## CaTiS₃ (Pm3̄m)
TASK results
remark: doubtful: so small a gap may close between the k-points
onset of the high-absorption region (α ≥ 10/μm): 1.112 eV
spectral reflectance at 589 nm: 42.01 %
real part of the complex refractive index at 589 nm: 4.162
optical constant k at λ = 589 nm: 1.436
real part of the complex refractive index at 193 nm: 1.215
optical constant k at λ = 193 nm: 1.331

## Pt₂AgNiSi₄ (Pm), -1.5% equibiaxial strain in (001)
DFT (r2SCAN) results
d_max from Ni to its first coordination shell: 2.874 angstrom
relative change in the (001) interplanar spacing: 1.743 %

## Zn₅HgTe₆ (P1)
DFT (r2SCAN) results
conduction-band effective mass: 0.07 mₑ

## YbAu₃B₂ (P6/mmm)
DFT-PBEsol results
remark: without LO-TO splitting
maximum zone-center phonon frequency (no LO-TO splitting): 484 cm^-1

## C₄N₅S₃ (P1̄), at 4.5 gigapascals
HSE12s results
computed electronic band gap: 0.00 eV

## C₁₀H₁₅N₃O₈ (P1)
r2SCAN+D3(BJ) results
remark: doubtful
conduction-band effective mass: 5.13 mₑ

## B5AlN4As2 (R3), on the lattice of B5AlN4P2
DFT (r2SCAN) results
onset of the high-absorption region (α ≥ 10/μm): 3.374 eV
spectral reflectance at 589 nm: 22.74 %
real part of the complex refractive index at 589 nm: 2.823
optical constant k at λ = 589 nm: 0.000
real part of the complex refractive index at 193 nm: 2.842
optical constant k at λ = 193 nm: 1.361

## Pb2AlNbO6 (Fm-3m), +2.4% uniaxial strain along [110]
hybrid DFT (HSE06) results
computed lowest direct band-gap energy E_dir: 3.472 eV
hole eff. mass (directional harmonic avg.): 0.406 mₑ
elastic strain energy: 5.194 meV per atom
σ_uniaxial (tensile > 0): 5.973 GPa

## AmS₂ (P2₁/m)
PBEsol+SOC results
remark: not the ground state
density of states within about 0.4 eV of the Fermi energy: 1.258 states/eV per atom
maximum local spin moment: 5.577 Bohr magnetons
largest magnitude of the atomic orbital moment μ_L: 1.352 Bohr magnetons

## Ca₂ZnIn₂ (C2/m)
SevenNet-l3i5 (machine-learned potential) results
remark: without LO-TO splitting
maximum zone-center phonon frequency (no LO-TO splitting): 161 cm^-1

## V₆MnCo (Cmmm), at 7.5 gigapascals
HISS results
computed electronic band gap: 0.00 eV

## CuCoSnS4 (Imma)
PBEsol+DMFT results
highest long-lived on-site d-electron moment in the paramagnetic (PM) phase: 0.035 Bohr magnetons
max. d-shell μ_inst: 1.291 Bohr magnetons

## InAl₆P₇ (R3m), ε_[112̄0] = -2%, uniaxial
hybrid DFT (HSE06) results
computed electronic band gap: 1.52 eV

## NbAl₆ (C2/m), ε_[001] = -0.8%, uniaxial
hybrid DFT (HSE06) results
density of states within about 0.2 eV of the Fermi energy: 0.327 states/eV per atom
elastic strain energy: 0.636 meV per atom
σ_uniaxial (tensile > 0): -1.347 GPa

## W₃Pb (Pm3̄n), +0.5% equibiaxial strain in (111)
PET-OMat-S (machine-learned potential) results
elastic strain energy: 0.544 meV per atom
mean in-plane stress (negative in compression): 1.035 GPa

## Mg₂Hf₂Sc (I4/mmm)
DFT (r2SCAN) results
remark: doubtful
density of states within about 0.2 eV of the Fermi energy: 0.872 states/eV per atom

## Hg₃Zn₄Te₇ (R3m), -4.5% equibiaxial strain in (0001)
hybrid DFT (HSE06) results
computed lowest direct band-gap energy E_dir: 0.519 eV

## NaTiS2 (P-3m1)
hybrid DFT (HSE06) results
density of states within about 0.2 eV of the Fermi energy: 0.492 states/eV per atom
average Fermi velocity: 3.955 10⁵ m/s

## Nb5Pt (C2/m)
PET-OMat-S (machine-learned potential) results
remark: without LO-TO splitting
maximum zone-center phonon frequency (no LO-TO splitting): 237 cm^-1

## NiCr₂TiO₆ (R3)
rigid-ion Morse (force field) results
remark: without LO-TO splitting
maximum zone-center phonon frequency (no LO-TO splitting): 826 cm^-1

## MgHg4S4Se (Imm2)
DFT (LDA) results
remark: doubtful: it includes the strain energy of another functional's geometry
enthalpy of formation: -0.47 eV per atom

## ordered Cd₀.₆₂₅Hg₀.₃₇₅S (P3m1)
DFT-PBEsol results
enthalpy of formation: -0.45 eV per atom

## Hg4Se3S (P-1)
rev-vdW-DF2 results
conduction-band effective mass: 0.28 mₑ

## Fe₃Ag₅CoNi (Pm)
DFT-PBEsol results
net magnetization: 1.07 μB per atom